Relaxed structures from a DFT study of these cases:
- Mo(CO)6 adsorbed on a full inhibitor layer of 1,3-dimethylimidazol-2-ylidene (bound by IMe → C5H7N2* + ½ H2; 3.4 per nm²) on bare TiN(100)
- the reaction Mo(CO)6 → Mo(CO)5* + CO* at a full inhibitor layer of 1,3-dimethylimidazol-2-ylidene (bound by IMe → C5H7N2* + ½ H2; 3.4 per nm²) on bare TiN(100)
- the reaction [C5H7N2]* + Mo(CO)6 → [C5H7N2]Mo(CO)5* + CO at a full inhibitor layer of 1,3-dimethylimidazol-2-ylidene (bound by IMe → C5H7N2* + ½ H2; 3.4 per nm²) on bare TiN(100)
- Mo(CO)6 adsorbed on a full inhibitor layer of 1,3-dimethylimidazol-2-ylidene (bound by IMe → C5H7N2* + ½ H2; 3.4 per nm²), less one molecule per cell, on bare TiN(100)
- the reaction Mo(CO)6 → Mo(CO)5* + CO* at a full inhibitor layer of 1,3-dimethylimidazol-2-ylidene (bound by IMe → C5H7N2* + ½ H2; 3.4 per nm²), less one molecule per cell, on bare TiN(100)

They can include metastable forms and reference structures, such as a clean host or a free molecule. Learned potentials proposed many of the starting structures, and made any amorphous part.

A slab (C36H42MoN92O6Ti80), relaxed in r2SCAN+rVV10 with the first 80 atoms held:
257
Lattice="13.3585 0 0 0 13.3585 0 0 0 27.5" pbc="T T F"
N 0 0 6
N 6.679 0 6
Ti 4.676 0.668 6
Ti 11.355 0.668 6
N 2.672 1.336 6
N 9.351 1.336 6
Ti 0.668 2.004 6
Ti 7.347 2.004 6
N 5.343 2.672 6
N 12.023 2.672 6
Ti 3.34 3.34 6
Ti 10.019 3.34 6
N 1.336 4.008 6
N 8.015 4.008 6
Ti 6.011 4.676 6
Ti 12.691 4.676 6
N 4.008 5.343 6
N 10.687 5.343 6
Ti 2.004 6.011 6
Ti 8.683 6.011 6
N 0 6.679 6
N 6.679 6.679 6
Ti 4.676 7.347 6
Ti 11.355 7.347 6
N 2.672 8.015 6
N 9.351 8.015 6
Ti 0.668 8.683 6
Ti 7.347 8.683 6
N 5.343 9.351 6
N 12.023 9.351 6
Ti 3.34 10.019 6
Ti 10.019 10.019 6
N 1.336 10.687 6
N 8.015 10.687 6
Ti 6.011 11.355 6
Ti 12.691 11.355 6
N 4.008 12.023 6
N 10.687 12.023 6
Ti 2.004 12.691 6
Ti 8.683 12.691 6
Ti 0 0 8.112
Ti 6.679 0 8.112
N 4.676 0.668 8.112
N 11.355 0.668 8.112
Ti 2.672 1.336 8.112
Ti 9.351 1.336 8.112
N 0.668 2.004 8.112
N 7.347 2.004 8.112
Ti 5.343 2.672 8.112
Ti 12.023 2.672 8.112
N 3.34 3.34 8.112
N 10.019 3.34 8.112
Ti 1.336 4.008 8.112
Ti 8.015 4.008 8.112
N 6.011 4.676 8.112
N 12.691 4.676 8.112
Ti 4.008 5.343 8.112
Ti 10.687 5.343 8.112
N 2.004 6.011 8.112
N 8.683 6.011 8.112
Ti 0 6.679 8.112
Ti 6.679 6.679 8.112
N 4.676 7.347 8.112
N 11.355 7.347 8.112
Ti 2.672 8.015 8.112
Ti 9.351 8.015 8.112
N 0.668 8.683 8.112
N 7.347 8.683 8.112
Ti 5.343 9.351 8.112
Ti 12.023 9.351 8.112
N 3.34 10.019 8.112
N 10.019 10.019 8.112
Ti 1.336 10.687 8.112
Ti 8.015 10.687 8.112
N 6.011 11.355 8.112
N 12.691 11.355 8.112
Ti 4.008 12.023 8.112
Ti 10.687 12.023 8.112
N 2.004 12.691 8.112
N 8.683 12.691 8.112
Ti 4.698 0.649 10.235
Ti 11.379 0.652 10.246
N 2.669 1.33 10.245
N 9.348 1.335 10.236
Ti 7.308 1.996 10.231
N 5.332 2.668 10.246
N 12.02 2.663 10.234
Ti 10.048 3.336 10.226
Ti 3.35 3.354 10.241
N 1.339 3.997 10.244
N 8.01 4.004 10.236
Ti 12.707 4.645 10.213
Ti 5.981 4.677 10.247
N 4.006 5.345 10.245
N 10.682 5.346 10.236
Ti 2.019 5.973 10.232
Ti 8.644 6.023 10.228
N 0.009 6.682 10.231
N 6.676 6.682 10.239
Ti 4.702 7.333 10.247
Ti 11.353 7.344 10.215
N 2.681 8.013 10.24
N 9.346 8.025 10.237
Ti 0.683 8.721 10.225
Ti 7.328 8.7 10.244
N 5.345 9.349 10.245
N 12.022 9.358 10.231
Ti 3.366 10.042 10.235
Ti 10.012 10.053 10.232
N 1.343 10.688 10.243
N 8.013 10.689 10.238
Ti 12.699 11.377 10.244
N 4.008 12.026 10.241
N 10.69 12.03 10.237
Ti 8.673 12.678 10.237
N 6.685 13.354 10.248
N 0.007 0.005 10.257
Ti 0.64 2.014 10.255
Ti 6.017 11.36 10.251
Ti 1.987 12.661 10.25
Ti 2.669 1.331 12.221
Ti 9.349 1.344 12.215
Ti 8.017 4.017 12.219
Ti 10.682 5.359 12.22
Ti 13.356 6.684 12.206
Ti 2.666 8.008 12.217
Ti 9.363 8.015 12.223
Ti 12.029 9.343 12.214
N 4.671 0.661 12.348
N 11.337 0.682 12.349
N 3.313 3.319 12.331
N 6.023 4.666 12.35
N 12.675 4.707 12.3
N 4.656 7.341 12.338
N 7.368 8.691 12.341
N 3.353 9.997 12.323
N 12.695 11.336 12.347
N 6.011 11.351 12.341
N 8.704 12.711 12.314
Ti 13.345 0.004 12.419
N 0.675 2.001 12.368
N 7.356 2.018 12.371
Ti 5.346 2.672 12.421
Ti 12.01 2.691 12.373
N 10.001 3.356 12.364
Ti 1.306 4.006 12.426
Ti 3.998 5.322 12.39
N 1.99 6.022 12.357
N 8.695 6.014 12.379
Ti 6.684 6.684 12.377
N 11.36 7.35 12.388
N 0.669 8.668 12.372
Ti 5.352 9.33 12.426
N 10.036 10.005 12.356
Ti 1.348 10.682 12.388
Ti 8.039 10.699 12.372
Ti 4.008 12.006 12.414
Ti 10.706 12.026 12.409
N 2.004 12.704 12.352
Ti 6.681 13.357 12.426
H 10.175 1.121 14.609
C 5.061 2.708 14.629
C 12.131 2.954 14.582
C 0.976 4.171 14.625
C 4.037 5.018 14.622
C 6.559 6.906 14.599
H 3.411 7.562 14.579
H 8.574 8.293 14.63
C 5.396 9.143 14.63
C 1.687 10.69 14.614
C 7.993 10.958 14.59
C 3.868 11.952 14.607
C 10.834 12.024 14.609
C 6.934 13.252 14.626
H 1.742 1.514 14.667
H 7.124 4.219 14.707
H 12.505 9.937 14.677
C 13.049 13.245 14.68
H 4.391 1.865 14.845
H 0.917 5.247 14.832
H 7.616 0.709 14.902
H 3.808 13 14.915
H 9.232 2.584 15.024
H 8.703 5.023 14.997
H 4.39 9.25 15.042
H 5.96 10 14.997
H 10.783 10.988 14.954
H 4.793 11.562 15.033
H 9.944 12.502 15.029
H 5.985 0.107 15.127
H 13.236 8.374 15.145
H 10.133 9.015 15.138
H 5.987 2.488 15.175
N 13.141 3.577 15.237
H 1.835 3.801 15.193
N 5.998 7.958 15.248
N 2.769 11.222 15.24
N 7.471 12.03 15.238
N 4.462 3.893 15.254
H 1.859 7.001 15.277
N 11.988 12.633 15.271
C 10.014 1.9 15.357
C 7.701 4.843 15.394
C 2.935 7.093 15.439
C 9.085 8.866 15.408
C 13.079 9.414 15.444
N 11.264 2.596 15.571
N 3.546 5.796 15.627
N 7.002 6.094 15.6
N 0.973 10.113 15.623
N 8.407 10.131 15.592
N 0.43 0.33 15.739
C 1.658 1.085 15.665
O 10.887 6.174 15.841
H 2.514 0.451 15.887
H 9.707 1.414 16.283
H 7.78 4.322 16.348
H 3.114 7.716 16.314
H 9.025 8.298 16.335
H 1.623 1.906 16.38
H 12.516 9.448 16.375
C 12.908 3.6 16.598
C 4.222 3.971 16.613
C 6.092 7.799 16.616
C 2.727 10.97 16.598
C 7.55 11.864 16.606
C 12.078 12.684 16.648
C 11.722 2.977 16.811
C 6.725 6.622 16.842
C 1.593 10.27 16.843
C 8.141 10.666 16.833
C 3.64 5.172 16.851
C 13.216 13.35 16.945
C 11.058 6.384 16.958
H 4.498 3.173 17.28
H 0.251 4.046 17.282
H 5.7 8.535 17.297
H 3.504 11.316 17.257
H 11.322 12.245 17.276
H 7.176 12.61 17.287
H 11.189 2.747 17.716
H 8.387 10.154 17.746
H 3.309 5.641 17.761
H 6.977 6.113 17.756
H 1.172 9.888 17.757
H 0.302 0.265 17.886
O 1.167 7.083 18.155
C 0.051 7.03 18.432
O 10.928 9.98 18.415
C 11.106 8.852 18.563
Mo 11.434 6.871 18.931
C 11.786 4.924 19.492
C 9.462 6.652 19.473
O 8.372 6.529 19.814
O 12.021 3.871 19.885
C 11.883 7.387 20.866
O 12.137 7.67 21.946

A slab (C36H42MoN92O6Ti80), relaxed in r2SCAN+rVV10 with the first 80 atoms held:
257
Lattice="13.3585 0 0 0 13.3585 0 0 0 27.5" pbc="T T F"
N 0 0 6
N 6.679 0 6
Ti 4.676 0.668 6
Ti 11.355 0.668 6
N 2.672 1.336 6
N 9.351 1.336 6
Ti 0.668 2.004 6
Ti 7.347 2.004 6
N 5.343 2.672 6
N 12.023 2.672 6
Ti 3.34 3.34 6
Ti 10.019 3.34 6
N 1.336 4.008 6
N 8.015 4.008 6
Ti 6.011 4.676 6
Ti 12.691 4.676 6
N 4.008 5.343 6
N 10.687 5.343 6
Ti 2.004 6.011 6
Ti 8.683 6.011 6
N 0 6.679 6
N 6.679 6.679 6
Ti 4.676 7.347 6
Ti 11.355 7.347 6
N 2.672 8.015 6
N 9.351 8.015 6
Ti 0.668 8.683 6
Ti 7.347 8.683 6
N 5.343 9.351 6
N 12.023 9.351 6
Ti 3.34 10.019 6
Ti 10.019 10.019 6
N 1.336 10.687 6
N 8.015 10.687 6
Ti 6.011 11.355 6
Ti 12.691 11.355 6
N 4.008 12.023 6
N 10.687 12.023 6
Ti 2.004 12.691 6
Ti 8.683 12.691 6
Ti 0 0 8.112
Ti 6.679 0 8.112
N 4.676 0.668 8.112
N 11.355 0.668 8.112
Ti 2.672 1.336 8.112
Ti 9.351 1.336 8.112
N 0.668 2.004 8.112
N 7.347 2.004 8.112
Ti 5.343 2.672 8.112
Ti 12.023 2.672 8.112
N 3.34 3.34 8.112
N 10.019 3.34 8.112
Ti 1.336 4.008 8.112
Ti 8.015 4.008 8.112
N 6.011 4.676 8.112
N 12.691 4.676 8.112
Ti 4.008 5.343 8.112
Ti 10.687 5.343 8.112
N 2.004 6.011 8.112
N 8.683 6.011 8.112
Ti 0 6.679 8.112
Ti 6.679 6.679 8.112
N 4.676 7.347 8.112
N 11.355 7.347 8.112
Ti 2.672 8.015 8.112
Ti 9.351 8.015 8.112
N 0.668 8.683 8.112
N 7.347 8.683 8.112
Ti 5.343 9.351 8.112
Ti 12.023 9.351 8.112
N 3.34 10.019 8.112
N 10.019 10.019 8.112
Ti 1.336 10.687 8.112
Ti 8.015 10.687 8.112
N 6.011 11.355 8.112
N 12.691 11.355 8.112
Ti 4.008 12.023 8.112
Ti 10.687 12.023 8.112
N 2.004 12.691 8.112
N 8.683 12.691 8.112
Ti 4.698 0.649 10.236
Ti 11.379 0.652 10.245
N 2.669 1.33 10.246
N 9.348 1.335 10.236
Ti 7.308 1.996 10.231
N 5.332 2.668 10.246
N 12.021 2.664 10.234
Ti 10.047 3.336 10.226
Ti 3.35 3.354 10.241
N 1.339 3.997 10.244
N 8.01 4.004 10.236
Ti 12.707 4.646 10.213
Ti 5.981 4.677 10.246
N 4.006 5.345 10.244
N 10.682 5.346 10.236
Ti 2.02 5.973 10.232
Ti 8.644 6.024 10.228
N 0.009 6.682 10.231
N 6.675 6.682 10.239
Ti 4.702 7.333 10.247
Ti 11.353 7.344 10.215
N 2.681 8.013 10.24
N 9.346 8.025 10.237
Ti 0.683 8.721 10.225
Ti 7.328 8.7 10.243
N 5.345 9.349 10.245
N 12.022 9.358 10.231
Ti 3.366 10.042 10.234
Ti 10.012 10.052 10.232
N 1.344 10.688 10.243
N 8.013 10.688 10.238
Ti 12.699 11.377 10.244
N 4.008 12.026 10.241
N 10.69 12.03 10.238
Ti 8.673 12.678 10.237
N 6.685 13.354 10.248
N 0.007 0.005 10.256
Ti 0.641 2.014 10.255
Ti 6.017 11.36 10.25
Ti 1.987 12.661 10.25
Ti 2.669 1.33 12.222
Ti 9.349 1.345 12.215
Ti 8.017 4.017 12.218
Ti 10.682 5.359 12.22
Ti 13.356 6.684 12.206
Ti 2.666 8.008 12.217
Ti 9.363 8.015 12.223
Ti 12.03 9.343 12.214
N 4.671 0.661 12.349
N 11.337 0.683 12.348
N 3.314 3.32 12.332
N 6.023 4.666 12.35
N 12.675 4.707 12.3
N 4.656 7.341 12.338
N 7.368 8.69 12.341
N 3.353 9.997 12.323
N 12.695 11.336 12.347
N 6.012 11.351 12.341
N 8.703 12.711 12.314
Ti 13.344 0.004 12.418
N 0.674 2.002 12.367
N 7.356 2.018 12.37
Ti 5.345 2.672 12.421
Ti 12.01 2.692 12.373
N 10.001 3.356 12.365
Ti 1.307 4.006 12.425
Ti 3.999 5.322 12.39
N 1.99 6.023 12.357
N 8.695 6.013 12.38
Ti 6.684 6.684 12.377
N 11.36 7.35 12.388
N 0.669 8.668 12.372
Ti 5.352 9.33 12.425
N 10.036 10.005 12.355
Ti 1.349 10.683 12.388
Ti 8.038 10.699 12.372
Ti 4.008 12.007 12.413
Ti 10.706 12.026 12.409
N 2.004 12.704 12.353
Ti 6.683 13.357 12.426
H 10.175 1.121 14.613
C 5.066 2.71 14.629
C 12.131 2.955 14.583
C 0.975 4.175 14.625
C 4.038 5.02 14.622
C 6.559 6.907 14.6
H 3.411 7.566 14.582
H 8.572 8.287 14.637
C 5.397 9.144 14.629
C 1.69 10.694 14.614
C 7.996 10.956 14.589
C 3.875 11.95 14.606
C 10.835 12.023 14.61
C 6.936 13.251 14.627
H 1.705 1.567 14.666
H 7.14 4.234 14.689
H 12.505 9.944 14.681
C 13.047 13.248 14.676
H 4.398 1.867 14.85
H 0.906 5.253 14.823
H 7.617 0.709 14.904
H 3.828 12.997 14.922
H 9.233 2.586 15.024
H 8.715 5.026 15.032
H 4.392 9.253 15.044
H 5.963 10.001 14.992
H 10.785 10.987 14.955
H 4.798 11.549 15.025
H 9.946 12.502 15.031
H 5.987 0.102 15.128
H 13.241 8.382 15.142
H 10.136 9.014 15.12
H 5.995 2.495 15.171
N 13.142 3.577 15.237
H 1.834 3.817 15.198
N 5.999 7.96 15.248
N 2.772 11.227 15.239
N 7.477 12.03 15.238
N 4.465 3.896 15.254
H 1.859 6.999 15.275
N 11.99 12.632 15.27
C 10.015 1.902 15.359
C 7.702 4.846 15.4
C 2.935 7.093 15.44
C 9.092 8.865 15.405
C 13.081 9.42 15.446
C 1.656 1.094 15.647
N 11.264 2.598 15.573
N 3.548 5.798 15.628
N 7.002 6.097 15.603
N 0.974 10.122 15.624
N 8.414 10.13 15.591
N 0.429 0.337 15.731
H 2.518 0.451 15.812
O 10.929 6.191 15.847
H 9.707 1.418 16.286
H 7.752 4.311 16.348
H 3.109 7.715 16.317
H 9.046 8.302 16.336
H 1.647 1.883 16.398
H 12.52 9.449 16.378
C 12.911 3.598 16.598
C 4.227 3.974 16.613
C 6.095 7.804 16.616
C 2.727 10.981 16.598
C 7.563 11.866 16.606
C 12.084 12.684 16.647
C 11.725 2.978 16.812
C 6.727 6.628 16.844
C 1.593 10.283 16.845
C 8.155 10.668 16.832
C 3.645 5.174 16.851
C 13.221 13.355 16.939
C 11.113 6.396 16.963
H 4.505 3.177 17.281
H 0.257 4.043 17.28
H 5.703 8.543 17.295
H 3.504 11.329 17.258
H 11.332 12.243 17.278
H 7.194 12.613 17.288
H 11.191 2.749 17.717
H 8.408 10.158 17.744
H 3.316 5.644 17.762
H 6.98 6.121 17.759
H 1.169 9.907 17.76
H 0.309 0.274 17.879
O 1.228 7.129 18.227
O 10.932 9.973 18.444
C 0.106 7.059 18.471
C 11.128 8.847 18.586
Mo 11.483 6.868 18.941
C 11.871 4.922 19.483
C 9.511 6.6 19.456
O 8.421 6.442 19.781
O 12.125 3.87 19.866
C 11.905 7.376 20.883
O 12.152 7.653 21.967

A slab (C30H42N92Ti80), relaxed in r2SCAN+rVV10 with the first 80 atoms held:
244
Lattice="13.3585 0 0 0 13.3585 0 0 0 25" pbc="T T F"
N 0 0 6
N 6.679 0 6
Ti 4.676 0.668 6
Ti 11.355 0.668 6
N 2.672 1.336 6
N 9.351 1.336 6
Ti 0.668 2.004 6
Ti 7.347 2.004 6
N 5.343 2.672 6
N 12.023 2.672 6
Ti 3.34 3.34 6
Ti 10.019 3.34 6
N 1.336 4.008 6
N 8.015 4.008 6
Ti 6.011 4.676 6
Ti 12.691 4.676 6
N 4.008 5.343 6
N 10.687 5.343 6
Ti 2.004 6.011 6
Ti 8.683 6.011 6
N 0 6.679 6
N 6.679 6.679 6
Ti 4.676 7.347 6
Ti 11.355 7.347 6
N 2.672 8.015 6
N 9.351 8.015 6
Ti 0.668 8.683 6
Ti 7.347 8.683 6
N 5.343 9.351 6
N 12.023 9.351 6
Ti 3.34 10.019 6
Ti 10.019 10.019 6
N 1.336 10.687 6
N 8.015 10.687 6
Ti 6.011 11.355 6
Ti 12.691 11.355 6
N 4.008 12.023 6
N 10.687 12.023 6
Ti 2.004 12.691 6
Ti 8.683 12.691 6
Ti 0 0 8.112
Ti 6.679 0 8.112
N 4.676 0.668 8.112
N 11.355 0.668 8.112
Ti 2.672 1.336 8.112
Ti 9.351 1.336 8.112
N 0.668 2.004 8.112
N 7.347 2.004 8.112
Ti 5.343 2.672 8.112
Ti 12.023 2.672 8.112
N 3.34 3.34 8.112
N 10.019 3.34 8.112
Ti 1.336 4.008 8.112
Ti 8.015 4.008 8.112
N 6.011 4.676 8.112
N 12.691 4.676 8.112
Ti 4.008 5.343 8.112
Ti 10.687 5.343 8.112
N 2.004 6.011 8.112
N 8.683 6.011 8.112
Ti 0 6.679 8.112
Ti 6.679 6.679 8.112
N 4.676 7.347 8.112
N 11.355 7.347 8.112
Ti 2.672 8.015 8.112
Ti 9.351 8.015 8.112
N 0.668 8.683 8.112
N 7.347 8.683 8.112
Ti 5.343 9.351 8.112
Ti 12.023 9.351 8.112
N 3.34 10.019 8.112
N 10.019 10.019 8.112
Ti 1.336 10.687 8.112
Ti 8.015 10.687 8.112
N 6.011 11.355 8.112
N 12.691 11.355 8.112
Ti 4.008 12.023 8.112
Ti 10.687 12.023 8.112
N 2.004 12.691 8.112
N 8.683 12.691 8.112
Ti 4.699 0.648 10.237
Ti 11.379 0.652 10.247
N 2.669 1.33 10.245
N 9.348 1.335 10.235
Ti 7.307 1.995 10.231
N 5.332 2.668 10.247
N 12.021 2.663 10.235
Ti 10.048 3.334 10.225
Ti 3.351 3.354 10.242
N 1.34 3.997 10.244
N 8.01 4.003 10.235
Ti 12.708 4.645 10.213
Ti 5.98 4.677 10.249
N 4.006 5.345 10.245
N 10.682 5.345 10.236
Ti 2.02 5.973 10.231
Ti 8.643 6.023 10.228
N 0.009 6.682 10.231
N 6.675 6.682 10.239
Ti 4.701 7.333 10.249
Ti 11.353 7.344 10.213
N 2.681 8.013 10.24
N 9.345 8.025 10.236
Ti 0.683 8.721 10.225
Ti 7.328 8.7 10.245
N 5.345 9.349 10.245
N 12.023 9.358 10.23
Ti 3.366 10.043 10.236
Ti 10.012 10.052 10.231
N 1.344 10.688 10.243
N 8.013 10.689 10.236
Ti 12.7 11.377 10.246
N 4.008 12.026 10.242
N 10.69 12.03 10.237
Ti 8.672 12.679 10.237
N 0.007 0.005 10.257
Ti 0.641 2.014 10.256
Ti 6.017 11.36 10.252
Ti 1.987 12.661 10.251
N 6.685 13.354 10.25
Ti 2.671 1.331 12.22
Ti 9.349 1.344 12.213
Ti 8.018 4.016 12.215
Ti 10.681 5.355 12.214
Ti -0.001 6.684 12.203
Ti 2.666 8.01 12.215
Ti 9.362 8.014 12.219
Ti 12.029 9.342 12.21
N 3.315 3.319 12.334
N 12.675 4.706 12.301
N 4.655 7.342 12.342
N 7.368 8.69 12.343
N 3.352 9.998 12.327
N 6.011 11.351 12.343
N 8.703 12.711 12.315
Ti 13.346 0.004 12.414
N 4.672 0.661 12.352
N 11.337 0.682 12.35
N 0.676 2.001 12.369
N 7.358 2.017 12.373
Ti 5.346 2.672 12.419
Ti 12.013 2.688 12.37
N 10.002 3.355 12.367
Ti 1.306 4.005 12.418
N 6.024 4.665 12.352
Ti 3.998 5.322 12.386
N 1.991 6.024 12.357
N 8.695 6.011 12.384
Ti 6.682 6.685 12.375
N 11.36 7.348 12.397
N 0.668 8.668 12.375
Ti 5.351 9.33 12.421
N 10.037 10.004 12.355
Ti 1.347 10.685 12.384
Ti 8.037 10.698 12.363
N 12.694 11.336 12.35
Ti 4.008 12.007 12.412
Ti 10.707 12.028 12.403
N 2.005 12.705 12.353
Ti 6.684 13.355 12.428
H 10.193 1.169 14.621
C 5.076 2.713 14.634
C 12.133 2.971 14.59
C 0.978 4.192 14.62
C 4.042 5.021 14.626
C 6.553 6.914 14.608
H 3.421 7.573 14.594
H 8.552 8.261 14.638
C 5.397 9.158 14.632
C 1.677 10.708 14.618
C 8.008 10.947 14.581
C 3.862 11.965 14.611
C 10.824 12.046 14.61
C 6.949 13.241 14.64
H 1.739 1.52 14.661
H 7.163 4.274 14.66
H 12.5 9.983 14.67
C 13.042 13.262 14.683
H 0.949 5.271 14.814
H 7.627 0.701 14.916
H 4.415 1.865 14.86
H 3.79 13.014 14.912
H 9.203 2.598 15.034
H 10.139 9.015 14.975
H 4.392 9.262 15.047
H 5.96 10.017 14.995
H 10.769 11.015 14.97
H 4.787 11.583 15.045
H 9.933 12.535 15.015
H 6.001 0.083 15.15
H 8.731 5.029 15.094
H 6.009 2.507 15.172
N 13.121 3.643 15.232
H 1.824 3.802 15.194
H 13.19 8.414 15.171
N 2.764 11.232 15.244
N 7.504 12.02 15.244
N 4.47 3.897 15.259
H 1.867 7.004 15.273
N 6.005 7.976 15.255
N 11.974 12.661 15.274
C 10.008 1.941 15.369
C 7.699 4.857 15.413
C 2.942 7.096 15.448
C 9.126 8.856 15.352
C 13.053 9.461 15.452
N 11.238 2.674 15.576
N 3.553 5.8 15.634
N 7.004 6.111 15.614
N 0.959 10.137 15.629
N 8.453 10.119 15.57
N 0.414 0.362 15.743
C 1.642 1.118 15.669
H 2.497 0.491 15.918
H 9.718 1.447 16.296
H 7.693 4.294 16.347
H 3.119 7.717 16.326
H 9.164 8.309 16.294
H 1.594 1.958 16.361
H 12.479 9.525 16.377
C 12.839 3.77 16.578
C 4.232 3.975 16.618
C 6.118 7.833 16.623
C 2.724 10.977 16.6
C 7.631 11.856 16.609
C 12.05 12.736 16.651
C 11.649 3.158 16.798
C 1.585 10.285 16.848
C 8.233 10.658 16.818
C 13.187 0.047 16.949
C 3.65 5.175 16.856
C 6.75 6.656 16.854
H 0.158 4.269 17.249
H 4.507 3.174 17.283
H 5.74 8.582 17.297
H 3.506 11.317 17.257
H 11.278 12.32 17.276
H 7.279 12.602 17.3
H 11.081 3.002 17.7
H 8.503 10.142 17.724
H 3.327 5.645 17.769
H 7.014 6.153 17.769
H 1.161 9.91 17.764
H 0.267 0.336 17.889
